Calculated properties

compound, symmetry, theory, result
BAl2P2Sb, P3m1, DFT-HSE06, calculated VBM–CBM gap 1.39 eV
hexagonal intermetallic HfZn₃, P6₃/mmc, DFT-r2SCAN, density of states within about 0.2 eV of the Fermi energy 0.396 states/eV per atom